Calculated properties

Calculations on a •Si≡O3 center with Br added close to the SiO2/4H-SiC{0001} interface (4.6 Å into the amorphous SiO2 from interface 1, the Si face, (0001), of 4H-SiC against SiO2) with r²SCAN (remark: one site in one model; shallow levels aren't counted; a lower structure may be missing) yield a most stable charge state from the VBM to the CBM of 4H-SiC of 0.00 e.